Calculated properties

| formula | symmetry | method | result | measured |
|---|---|---|---|---|
| Tl₂Mg₃Br₈ | C2/m | r2SCAN+rVV10 shifted to the HSE06 gap | refractive index at long wavelengths 1.90; electronic permittivity 3.62; refractive index at 589 nm 1.95; birefringence at long wavelengths 0.074; birefringence at 589 nm 0.086; Abbe number 25 | - |
| Tl₃Y₃NpS₈ | R-3m | r2SCAN+rVV10 shifted to the HSE06 gap | refractive index at long wavelengths 2.44; electronic permittivity 5.94; refractive index at 589 nm 2.60; birefringence at long wavelengths 0.003; birefringence at 589 nm 0.015; onset of direct absorption at 1 per μm 2.43 eV | - |
| Cs2KAuO2 | P42/mnm | r2SCAN+rVV10 shifted to the HSE06 gap | refractive index at long wavelengths 1.92; electronic permittivity 3.68; refractive index at 589 nm 2.00; birefringence at long wavelengths 0.040; birefringence at 589 nm 0.044; Abbe number 14 | - |
| Cr₃(P₂O₇)₂ | P-1 | r2SCAN+U shifted to the HSE06 gap | refractive index at long wavelengths 1.75; electronic permittivity 3.07; refractive index at 589 nm 1.78; birefringence at long wavelengths 0.027; birefringence at 589 nm 0.032; Abbe number 39 | - |
| rucklidgeite (PbBi₂Te₄) | - | r2SCAN+rVV10 shifted to the HSE06 gap | refractive index at long wavelengths 4.95; electronic permittivity 24.5; refractive index at 589 nm 7.55; birefringence at long wavelengths 0.135; birefringence at 589 nm 1.227; onset of direct absorption at 1 per μm 1.19 eV | - |
| CaC₂ | Immm | r2SCAN shifted to the HSE06 gap | refractive index at long wavelengths 1.94; electronic permittivity 3.78; refractive index at 589 nm 2.00; birefringence at long wavelengths 0.351; birefringence at 589 nm 0.397; Abbe number 23 | CaC2 (I4/mmm): refractive index 1.75; CaC2 (orthorhombic): size of the birefringence 0.05 |
| Sr₅Ca₃Te₈ | R-3m | r2SCAN+rVV10 shifted to the HSE06 gap | refractive index at long wavelengths 2.37; electronic permittivity 5.62; refractive index at 589 nm 2.54; birefringence at long wavelengths 0.001; birefringence at 589 nm 0.002; onset of direct absorption at 1 per μm 3.22 eV | - |
| C₁₂H₁₁BrN₂O₂ | P-1 | r2SCAN+rVV10 shifted to the HSE06 gap | refractive index at long wavelengths 1.83; electronic permittivity 3.34; refractive index at 589 nm 1.91; birefringence at long wavelengths 0.595; birefringence at 589 nm 0.750; onset of direct absorption at 1 per μm 3.41 eV | - |